First-principles data

tetragonal silver chromium vanadium selenide (AgCrVSe4) in P4_122, #91 | r²SCAN+rVV10 | calculated energy band gap 0.00 eV
TaRu16Si15 in P4/mmm | DFT (r2SCAN) | net magnetic moment μ 0.00 μB per atom